We ran r²SCAN on Li3RhAl4 in I4/mmm and found that its ħω_p (minimum over directions) is 3.98 eV, its intraband plasma frequency maximised over crystal directions is 5.71 eV, its ħω_p,a is 5.71 eV, its b-axis plasma frequency is 5.71 eV, its c-axis plasma frequency is 3.98 eV and its rms electron velocity at the Fermi level is 7.65 10⁵ m/s.